Crystal & Space group & Functional & Formation energy [eV per atom] \\
\hline
CeI6LiRb2 & Fm-3m, No. 225 & r²SCAN+U & -1.64 \\
As3ClHg2 & C2/c, No. 15 & r²SCAN+rVV10 & -0.28 \\
C2H9FeNO7P2 & P-1, No. 2 & r²SCAN+U+rVV10 & -1.16 \\
Fe2Sc2Ta & Cmmm, No. 65 & DFT-r2SCAN & 0.04 \\
Ag2Au4Ga & Cmmm, No. 65 & DFT-r2SCAN & -0.06 \\
Cs3ErNd2S6 & C2/m, No. 12 & r²SCAN+rVV10 & -2.14 \\
AuCu6Pd3 & P2_1/m, No. 11 & DFT-r2SCAN & -0.10 \\
Ba2PdPtAu6 & C2/m & DFT-r2SCAN & -0.55 \\
La8OP3Se4 & R-3m, No. 166 & r²SCAN+rVV10 & -2.20 \\
RbBaAg2Te4 & I4mm & r²SCAN+rVV10 & -0.87 \\
C3Mo2Sc2 & C2/m, No. 12 & DFT-r2SCAN & -0.53 \\
Cl6Fr2GdNa & Fm-3m, No. 225 & r²SCAN+rVV10 & -2.50 \\
BFeV & Pmma, No. 51 & DFT-r2SCAN & -0.50 \\
AcCeK2O4 & P2/m, No. 10 & r²SCAN+U & -2.90 \\
PuPtGe & Imm2 & DFT-r2SCAN & -1.00 \\
Ge2Rh5Sc2Zn & P4/mbm, No. 127 & DFT-r2SCAN & -0.79 \\
InNi2Zr2 & P4/mbm, No. 127 & DFT-r2SCAN & -0.55 \\
Sc6Se5Sn & C2/m, No. 12 & DFT-r2SCAN & -1.62 \\
O6SnSrTe & P-31c, No. 163 & DFT-r2SCAN & -1.96 \\
GaTi3Zn2 & Cmmm, No. 65 & DFT-r2SCAN & -0.37 \\
CaCsFH2 & P4/mmm, No. 123 & DFT-r2SCAN & -1.58 \\
Cd7Sc & Cmcm, No. 63 & DFT-r2SCAN & -0.13 \\
MgPtZn4 & P6/mmm, No. 191 & DFT-r2SCAN & -0.33 \\
C4ScTa2Zr & I4/mmm, No. 139 & DFT-r2SCAN & -0.84 \\